DFT results

PBEsol gives InAlP2 [P-4m2] (at 1.5 GPa) (remark: without LO-TO splitting) a highest zone-center phonon of 430 cm⁻¹.